crystal & space group & case & method & remark & energy of substitution [eV] \\
\hline
niobium tungsten sulfide NbWS$_4$ & #8 & vanadium dopant on a niobium site (site 1 of 2), 1 in 6 & MS-PBEl & doubtful: it includes the strain energy of another functional's geometry & 0.2 \\
zirconium nickel silicide ZrNi$_2$Si$_2$ & #139 & magnesium dopant on a nickel site (Mg$_{Ni}$), 1 in 10 & GGA-PBEsol & - & 1.9 \\
B$_5$P$_2$As$_2$Sb & #160 & bismuth dopant on an arsenic site (Bi$_{As}$) (site 2 of 2), 1 in 6 & WC & doubtful: it includes the strain energy of another functional's geometry & 2.3 \\
barium niobium oxide Ba$_2$Nb$_2$O$_7$ & #36 & zirconium dopant on a niobium site (Zr$_{Nb}$) (6-fold site), 1 in 8 & GGA-PBEsol & doubtful: it relaxed to a cell whose proportions differ from the given one's by over 8% & 1.0 \\
VSn$_3$S$_6$Se$_2$ & #10 & indium dopant on a tin site (In$_{Sn}$) (site 2 of 3), 1 in 6 & r2SCAN+D3(BJ) & - & 0.2 \\
MgSc2Zr & P4/mmm & Hf substituting for Zr, 1 in 8 & PET-MAD-S 1.6 (machine-learned potential) & - & 0.1 \\
intermetallic Ca$_3$Pt$_4$Ga$_4$ & #121 & aluminum dopant on a gallium site (Al$_{Ga}$), 1 in 12 & DFT-LDA & doubtful: it includes the strain energy of another functional's geometry & -0.4 \\
UReB3 & P63/mmc & Hf substituting for U, 1 in 6 & GGA-PBEsol & - & 0.0 \\
La4PdZn & P4/mcc & In substituting for Pd, 1 in 4 & r²SCAN & - & 0.9 \\
strontium gold gallium germanide Sr$_2$AuGa$_4$Ge$_3$ & #115 & cadmium dopant on a gold site (Cd$_{Au}$), 1 in 4 & PET-OMAD-S (machine-learned potential) & - & 0.8 \\
Al4Zr2C5 & R-3m & Au substituting for Al (site 1 of 2), 1 in 12 & PET-OMat-S (machine-learned potential) & - & 4.8 \\
lanthanum nickel aluminum phosphide La$_2$Ni$_4$AlP$_3$ & #115 & zinc dopant on an aluminum site (Zn$_{Al}$), 1 in 4 & r²SCAN & - & 0.5 \\
GaAlNP & Cm & Sb substituting for P (site 2 of 3), 1 in 9 & SOGGA11 & doubtful: it includes the strain energy of another functional's geometry & 2.7 \\
W3MoGeSi7 & Imm2 & Zr substituting for W (next to 1 Ge and 9 Si), 1 in 9 & GGA-PBEsol & - & 0.1 \\
monoclinic tungstia & #14 & selenium dopant on a tungsten site (Se$_{W}$) (site 2 of 2), 1 in 8 & GGA-PBEsol & doubtful: the cell isn't fully relaxed & 8.5 \\
ZnS & Cm & Si substituting for S (site 4 of 5), 1 in 20 & r²SCAN & doubtful & 4.7 \\